First-principles data

| compound | space group | case | method | remark | result |
|---|---|---|---|---|---|
| pristine Cu(111) | - | one impact of a neutral 25 eV Ar atom, arriving at 90° to the surface plane, directed at a point 0.1 Å from the highest copper atom, line of approach 0.10 Å from top Cu and 1.36 Å from Cu 2.1 Å down from the top, target at 0 K, depths beneath the host's outermost atom, negative toward the vacuum | r2SCAN molecular dynamics | one trajectory, not a mean | projectile depth at 1.2 fs -3.97 angstrom; projectile depth at 7.1 fs -3.32 angstrom; projectile depth at 13 fs -2.67 angstrom; projectile depth at 19 fs -2.02 angstrom; projectile depth at 25.6 fs -1.39 angstrom; projectile depth at 27.1 fs -1.29 angstrom |
| the aqueous cleavage of the Ge-F bond of [GeF4-F]⁻ by water | - | 3 further explicit waters, in pure water, associative path | ωB97M-V/SMD//B3LYP-D4 | this method missed its lab check | ΔE‡_elec(gas) contribution to ΔG‡ (25 °C) 12.1 kJ mol⁻¹; implicit-solvent correction to the activation free energy at 25 °C 52.6 kJ mol⁻¹; ΔZPE‡ at 25 °C -4.5 kJ mol⁻¹; thermal enthalpy correction to ΔG‡ (excluding ZPE) at 25 °C -1.7 kJ mol⁻¹; entropic contribution (−TΔS‡) to the Gibbs free energy of activation at 25 °C 3.1 kJ mol⁻¹ |
| gas-phase reaction of Si(OH) with a free electron to produce Si and the OH⁻ anion | - | - | CCSD(T)//ωB97X-D3(BJ) | not checked against measurements | 0 K thermochemical limit for the reaction 3.24 eV |
| formation of the I⁺ fragment ion from gaseous InBrI⁺ by neutral loss of InBr | - | - | ωB97M-V//ωB97X-D3(BJ) | not checked against measurements | ΔE_diss(0 K) 3.57 eV |
| the reaction Sc(Me-amd)* → Sc* + Me-amd* on Sc/Si-terminated ScSi(010) (axes c < a < b) | - | Me-amd: N,N'-dimethylacetamidinate | r2SCAN+rVV10//rev-vdW-DF2 | this method puts whole depositions too far uphill; the program warned about an electronic state | ΔrE for separately adsorbed species 1.12 eV |
| pristine Mo(110) | - | reaction PhPO3H2 → C6H6O3P* + H* (by C-H scission; PhPO3H2 = phenylphosphonic acid), 1.12 nm² supercell | r2SCAN+rVV10 | - | Bader charge of the reacting C atom at the transition state -0.42 e; Bader charge of the reacting H atom at the transition state -0.17 e |
| Mo/1T-SnS2 monolayer with one upper-face S monovacancy (one Mo atom, no substrate) | - | - | HSE06+rVV10 on r2SCAN+rVV10 geometries | not checked against measurements; the highest hop lies on one face, not in the crossing | out-of-plane migration barrier through the layer, starting at the deepest site 2.36 eV |
| reaction Ti(N(CH3)2)3Cp(g) + Si2H6(g) → TiSi2(s) + 3 CH3NCH2(g) + 5/2 C2H4(g) + 2 H2(g) | - | - | rev-vdW-DF2 | this method missed its lab check, putting depositions too far uphill | reaction energy (electronic) 3.65 eV; Gibbs reaction energy at 200 °C, all gases at 1 bar each -0.45 eV; Gibbs reaction energy at 300 °C, all gases at 1 bar each -1.24 eV; Gibbs reaction energy at 400 °C, all gases at 1 bar each -2.03 eV |
| COS adsorbate on non-crystalline HfO2 with an areal density of 6.7 OH groups per nm² | - | molecular adsorption, coverage 0.84 nm⁻² | r2SCAN+rVV10 | one small patch, and a learned potential made the glass | net charge of the adsorbed species by Bader partitioning -0.01 e; adsorption-induced vacuum level shift 0.02 eV |
| Al3Nb | I4/mmm | randomly placed Nb atoms on Al sites, D022 structure, 12.0 per 100 lattice sites, or 16% of the Al sites | PBEsol | - | typical dNN(Nb–Nb) 2.84 angstrom; typical nearest-neighbor distance from Nb to Al 2.74 angstrom; typical dNN(Al–Al) 2.74 angstrom |
| Ir(111) with Ga in a quarter of its top layer | - | - | r2SCAN+rVV10 | the added element's arrangement is assumed | work function φ 5.32 eV |
| reduced-density amorphous InGaZnO4 (ρ = 5.53 g cm⁻³) | - | O atom (bonded to 1 Ga and 3 Zn at 1.90 to 2.08 Å), undefected host, quenched structure no. 3 | HSE06 on r2SCAN geometries | such values missed their lab check; a learned potential made the glass | ¹⁷O C_Q 1.74 MHz |